a (11-20)-oriented hexagonal Co3NiCu2 surface (P-6m2, hexagonal) (6.2 Å thick film) was studied in r²SCAN, where its work function equals 4.44 eV. a (100)-oriented tetragonal TiAlN surface (I-4m2, tetragonal) (6.2 Å thick film) was studied in rMS-RPBEl, where its work function equals 3.30 eV. The (100) surface of Ba2Sr4Bi3O2 (I4/mmm) (7.6 Å film) was studied in WC, where its work function equals 2.22 eV. When WO2 (P21/c) is measured, the work function is 4.95 eV. a (101)-oriented rutile WO2 surface (P42/mnm, tetragonal) (4.7 Å thick film) was studied in GGA-PBEsol, where its work function equals 3.90 eV. a (11-20)-oriented rhombohedral ScPt4Al3 surface (R-3m, rhombohedral) (4.3 Å thick film) was studied in HSE06, where its work function equals 4.37 eV. Within r2SCAN+SOC, a (110)-oriented tetragonal TiAgAl2 surface (P4mm, tetragonal) (10.5 Å thick film) is found to have a work function of 4.11 eV. Within r²SCAN, a (100) slab of Ti3Ru4Al (approx. thickness: 9 Å, orientation: {110} (parent cubic basis), substitution: Ir for outermost Al) is found to have a work function of 4.69 eV. The (100) surface of TaGeSb (P4/nmm) (7.4 Å film) was studied in HISS+SOC, where its work function equals 4.55 eV. a (001)-oriented orthorhombic Zr6NO2 surface (Pnnm, orthorhombic) (14.6 Å thick film) was studied in GGA-PBEsol, where its work function equals 3.02 eV. a (110)-oriented triclinic Ti5Mo surface (P-1, triclinic) (10.5 Å thick film) was studied in r2SCAN+SOC, where its work function equals 3.86 eV. Within r2SCAN+D3(BJ), a two-dimensional crystal of hexagonal CaC12 (P6/mmm, hexagonal) (1-layer slab) is found to have a work function of 3.52 eV. a (101)-oriented tetragonal WCo3Al2 surface (P4/mmm, tetragonal) (7.9 Å thick film) was studied in optB88-vdW, where its work function equals 4.07 eV. Within r2SCAN+SOC, the (100) surface of WP2 (Cmc21) (4.7 Å film) is found to have a work function of 4.63 eV. Within r²SCAN, a (100)-oriented tetragonal NiSn4 surface (P4/nbm, tetragonal) (6.3 Å thick film) is found to have a work function of 4.49 eV. Within GGA-PBEsol, a (100)-oriented tetragonal Rh4Ni5 surface (I4/mmm, tetragonal) (7.7 Å thick film) is found to have a work function of 4.51 eV. The (11-20) surface of BaPdAg2 (R-3m) (9.3 Å film) was studied in HLE17, where its work function equals 3.57 eV. a (100)-oriented monoclinic IrRh2Co4 surface (C2/m, monoclinic) (8.5 Å thick film) was studied in GGA-PBEsol, where its work function equals 4.74 eV. Within v2-sregTM, a (100)-oriented tetragonal ScB4 surface (P4/mbm, tetragonal) (13.8 Å thick film) is found to have a work function of 4.28 eV. The (010) surface of Ca2LaIr (Pnma) (14.4 Å film) was studied in r2SCAN+SOC, where its work function equals 2.63 eV. Within r²SCAN, a (100)-oriented tetragonal LaCoNiP2 surface (I-4m2, tetragonal) (7.6 Å thick film) is found to have a work function of 3.91 eV. Within r²SCAN, a (110)-oriented tetragonal NiAu3 surface (P4/mmm, tetragonal) (4.1 Å thick film) (remark: doubtful) is found to have a work function of 5.24 eV. Within HSE12s, a (110)-oriented L21 ScNi2Ga surface (8.4 Å thick film) is found to have a work function of 3.73 eV. a (111)-oriented cubic Pd2Ni6N surface (Fm-3m, cubic) (4.2 Å thick film) was studied in BLYP, where its work function equals 4.63 eV. a (10-10)-oriented trigonal Zr3RuZn2 surface (P-3m1, trigonal) (15.9 Å thick film) was studied in LDA, where its work function equals 3.91 eV. Within r²SCAN, a (10-10)-oriented hexagonal PtAu surface (P63/mmc, hexagonal) (14.5 Å thick film) is found to have a work function of 5.47 eV. Within HSE06, a (100)-oriented monoclinic Ca2Rh2Sb surface (C2/c, monoclinic) (19.2 Å thick film) is found to have a work function of 3.28 eV. Within r2SCAN+SOC, the (110) surface of PtAg (P4/nmm) (5.9 Å film) is found to have a work function of 4.81 eV. a (110)-oriented tetragonal PtIn5 surface (I4/mcm, tetragonal) (3.5 Å thick film) was studied in vdW-DF-C09, where its work function equals 3.91 eV. The point defect Zr_Te^{×} in a sheet of ZrTe (36-atom supercell) was studied in r2SCAN+D3(BJ)-ATM (remark: doubtful), where its work function equals 3.81 eV. Within r²SCAN, a (11-20)-oriented hexagonal SrMgGa4 surface (P-6m2, hexagonal) (6.6 Å thick film) is found to have a work function of 3.38 eV. a (100)-oriented tetragonal Au4Cu4In surface (I4/m, tetragonal) (8.0 Å thick film) was studied in HSE06, where its work function equals 4.43 eV. a (11-20)-oriented trigonal NaRhS2 surface (P-3m1, trigonal) (3.6 Å thick film) was studied in HSE12s, where its work function equals 5.18 eV.